DFT results

r2SCAN+rVV10 run on polar orthorhombic (Pca21) ZrO2 with Ba on 3.12% of the cation sites and compensating vacancies on 1.56% of the O sites, (111) film at -2% biaxial strain, one quasi-random Zr31BaO63 cell, uniform polarization reversal with oxygen crossing the cation planes, through Pbcm finished: average relative displacement of anions and cations on polarization reversal = 0.631 Å, path-averaged Z* per anion = -2.03 e
r2SCAN+rVV10 run on polar orthorhombic (Pca21) HfO2 with Sr on 3.12% of the cation sites and compensating vacancies on 1.56% of the O sites, (111) film at +1% biaxial strain, one quasi-random Hf31SrO63 cell, uniform polarization reversal with the polar and spacer layers swapping roles finished: average relative displacement of anions and cations on polarization reversal = 0.528 Å, path-averaged Z* per anion = -1.94 e
r2SCAN+rVV10 run on Zn/Ta co-substituted wurtzite GaN with cation-site fractions of 4.17% Zn and 2.08% Ta, stress-free, one quasi-random Ga45Zn2TaN48 cell, uniform polarization reversal through the layered hexagonal structure finished: average relative displacement of anions and cations on polarization reversal = 1.274 Å, path-averaged Z* per anion = -2.97 e
r2SCAN+rVV10 run on polar orthorhombic (Pca21) Hf0.5Zr0.5O2 with Y on 6.25% of the cation sites and compensating vacancies on 1.56% of the O sites, (111) film at -2% biaxial strain, one quasi-random Hf15Zr15Y2O63 cell, uniform polarization reversal with the polar and spacer layers swapping roles finished: average relative displacement of anions and cations on polarization reversal = 0.561 Å, path-averaged Z* per anion = -1.97 e
r2SCAN+rVV10 run on HfO2:(Al,Ta) in the polar Pca2₁ phase, on 6.25% and 6.25% of cation sites respectively, stress-free, one quasi-random Hf28Al2Ta2O64 cell, uniform polarization reversal with the polar and spacer layers swapping roles finished: average relative displacement of anions and cations on polarization reversal = 0.514 Å, path-averaged Z* per anion = -1.95 e
r2SCAN+rVV10 run on polar orthorhombic (Pca21) ZrO2 with La on 3.12% of the cation sites, Y on 3.12% of the cation sites and compensating vacancies on 1.56% of the O sites, stress-free, one quasi-random Zr30LaYO63 cell, uniform polarization reversal with oxygen crossing the cation planes, through Pbcm finished: average relative displacement of anions and cations on polarization reversal = 0.702 Å, path-averaged Z* per anion = -2.02 e
r2SCAN+rVV10 run on Y,F-codoped polar orthorhombic ZrO2 (Pca2₁) with Y on 6.25% of cation sites and F on 3.12% of anion sites, stress-free, one quasi-random Zr30Y2O62F2 cell, uniform polarization reversal through the tetragonal structure finished: average relative displacement of anions and cations on polarization reversal = 0.560 Å, path-averaged Z* per anion = -1.90 e
r2SCAN+rVV10 run on polar orthorhombic (Pca21) ZrO2 with Sr on 3.12% of the cation sites and compensating vacancies on 1.56% of the O sites, (001) film at 0% biaxial strain, one quasi-random Zr31SrO63 cell, uniform polarization reversal with the polar and spacer layers swapping roles finished: average relative displacement of anions and cations on polarization reversal = 0.536 Å, path-averaged Z* per anion = -1.97 e
r2SCAN+rVV10 run on polar orthorhombic (Pca21) HfO2 with Pb on 3.12% of the cation sites and compensating vacancies on 1.56% of the O sites, stress-free, one quasi-random Hf31PbO63 cell, uniform polarization reversal with oxygen crossing the cation planes, through Pbcm finished: average relative displacement of anions and cations on polarization reversal = 0.676 Å, path-averaged Z* per anion = -2.07 e
r2SCAN+rVV10 run on polar orthorhombic (Pca21) ZrO2 with Ca on 3.12% of the cation sites and compensating vacancies on 1.56% of the O sites, (111) film at 0% biaxial strain, one quasi-random Zr31CaO63 cell, uniform polarization reversal through the tetragonal structure finished: average relative displacement of anions and cations on polarization reversal = 0.531 Å, path-averaged Z* per anion = -1.98 e
r2SCAN+rVV10 run on polar orthorhombic (Pca21) Hf0.5Zr0.5O2 with La on 6.25% of the cation sites and compensating vacancies on 1.56% of the O sites, (111) film at -2% biaxial strain, one quasi-random Hf15Zr15La2O63 cell, uniform polarization reversal with oxygen crossing the cation planes, through Pbcm finished: average relative displacement of anions and cations on polarization reversal = 0.658 Å, path-averaged Z* per anion = -2.04 e
r2SCAN+rVV10 run on polar orthorhombic (Pca21) HfO2 with Lu on 6.25% of the cation sites and compensating vacancies on 1.56% of the O sites, stress-free, one quasi-random Hf30Lu2O63 cell, uniform polarization reversal with oxygen crossing the cation planes, through Pbcm finished: average relative displacement of anions and cations on polarization reversal = 0.701 Å, path-averaged Z* per anion = -2.03 e